{"formula": "ordered Mg₀.₅Zn₀.₅Pd", "sg": "#123", "xc": "OFR2", "volume [Å3/atom]": 15}
{"formula": "Pb4CdTe5", "sg": "Immm", "xc": "r2SCAN+rVV10", "computed direct gap Eg,dir [eV]": 1.175}
{"formula": "HfIrCu", "sg": "#63", "case": "biaxial ε∥ = +1.6%, (010) plane", "xc": "PBEsol", "frequency of the lowest Γ-point optical mode (negative values denote imaginary frequencies) [cm^-1]": 82.53}
{"formula": "TaW₂Mo", "sg": "#44", "xc": "AM05", "computed E_gap [eV]": 0.0}